At the r²SCAN level, Sc4Y15La (P4/mmm) shows a mean Bader basin volume (La) of 37.4 Å³, a mean Bader basin volume (Y) of 30.6 Å³ and a mean Bader basin volume (Sc) of 34.7 Å³.

At the r²SCAN level, Cr2Ni3Pt4 (C2/m) shows a mean Bader basin volume (Cr) of 9.5 Å³, a mean Bader basin volume (Ni) of 10.7 Å³ and a mean Bader basin volume (Pt) of 17.1 Å³.

At the r²SCAN level, Ni2In9 (P2/m) shows a mean Bader basin volume (Ni) of 14.8 Å³ and a mean Bader basin volume (In) of 24.6 Å³.

At the r²SCAN level, Ni12CoGe3 (P4/mmm) shows a mean Bader basin volume (Co) of 10.3 Å³, a mean Bader basin volume (Ni) of 10.6 Å³ and a mean Bader basin volume (Ge) of 12.3 Å³.

According to r²SCAN, Os2U (Fd-3m) has a mean Bader basin volume (U) of 18.2 Å³ and a mean Bader basin volume (Os) of 17.5 Å³.

At the r²SCAN level, Pd8CrV2 (C2/m) shows a mean Bader basin volume (V) of 10.1 Å³, a mean Bader basin volume (Cr) of 10.9 Å³ and a mean Bader basin volume (Pd) of 16.3 Å³.

According to r²SCAN, Pd3TiCa2Sb4 (P-4m2) has a mean Bader basin volume (Ca) of 15.2 Å³, a mean Bader basin volume (Ti) of 13.1 Å³, a mean Bader basin volume (Pd) of 23.7 Å³ and a mean Bader basin volume (Sb) of 28.6 Å³.

At the r2SCAN+rVV10 level, VMoS4 (P-6m2) shows a mean Bader basin volume (V) of 8.8 Å³, a mean Bader basin volume (Mo) of 12.4 Å³ and a mean Bader basin volume (S) of 21.5 Å³.